First-principles data

gas-phase reaction TaCl4Br → TaCl4 + Br by PBE0-D3(BJ) => R(Ta-Br_LG) in the reactant, LG = leaving group 2.416 angstrom, total Mayer-Wiberg bond order to the leaving ligand 1.11, relaxed force constant of the bond that breaks 201 N/m, q_Bader(LG), reactant (LG = leaving group) -0.45 e, electronic dissociation energy with fragments kept at their geometries in the reactant 391 kJ mol⁻¹